Simulation summary

[r2SCAN] Ag_i in amorphous SiO2, charge -1 e, most stable site in each amorphous cell, cell-averaged (remark: a learned potential made the glass): electrons lost by Ag according to Bader charge analysis = -0.04 e, total spin magnetic moment = 0 μ_B
[r2SCAN+rVV10] Ag adatom on freestanding h-BN (monolayer) with a four-atom pore, made by removing one N and its three neighbours, with all 6 rim atoms replaced by O, at the relaxed adatom position: electrons lost by Ag according to Bader charge analysis = 0.04 e, Hirshfeld spin moment of Ag = 0.81 μ_B, total spin magnetic moment = 1 μ_B, minimum Ag–O distance = 3.04 Å, minimum Ag–B distance = 3.35 Å